amorphous-phase InGaZnO4, Ga atom (bonded to 3 O and 1 H; to 4 O without the defect; 1.75 Å from the defect) at an O vacancy holding two H (charge +2; as one H on metal and a hydroxyl; the missing O was bonded to 2 Ga and 1 Zn; nearest metals Ga at 1.8 Å, Ga at 1.9 Å, Zn at 2.5 Å, Zn at 3.9 Å and Ga at 3.9 Å) / r2SCAN meta-GGA (remark: such values missed their lab check; a learned potential made the glass) / ⁷¹Ga QCC (C_Q): 26.8 MHz / asymmetry parameter of the nuclear quadrupole interaction: 0.82